compound & space group & case & method & remark & result \\
\hline
Li4NH & I41/a & Si substituting for N, 1 in 10 & r²SCAN & - & net spin magnetic moment per cell 1 μB; maximum local spin moment 0.233 μB \\
MoWTe$_{4}$ & Pmma, No. 51 & ultrathin sheet, 3 layers thick & r²SCAN & - & calculated E$_{gap}$ 0.99 eV \\
Sc2In2GaN5 & R3m & neutral In vacancy (site 2 of 2), 30-atom cell & GGA-PBEsol & - & mean outward displacement of first-shell atoms from the defect site 0.132 Å; largest displacement of a host atom 0.162 Å \\
SnSrP & P4/nmm, No. 129 & neutral tin self-interstitial ($\mathrm{Sn_{i}}$), vs. pure elements, 24 atoms/cell & r²SCAN & doubtful: it includes the strain energy of another functional's geometry & defect formation enthalpy ΔH$_{f}$ 2.19 eV \\